[r2SCAN molecular dynamics] initially clean Mo(110) surface with F at a coverage of 3.6 × 10¹⁴ cm⁻², recoil ejection of Mo from the surface, single MD trajectory, 8.331 eV outward normal recoil of Mo (10 Mo-Mo, 1 Mo-F surface bonds, depth 1.43 Å below the top atom), cell area 0.84 nm², 0 K: normal kinetic energy of the Mo atom at 14.27 fs = 7.14 eV, normal kinetic energy of the Mo atom at 26.73 fs = 5.58 eV, normal kinetic energy of the Mo atom at 43.61 fs = 4.34 eV, normal kinetic energy of the Mo atom at 62.63 fs = 3.24 eV, normal kinetic energy of the Mo atom at 82.24 fs = 2.34 eV, normal kinetic energy of the Mo atom at 108.39 fs = 1.55 eV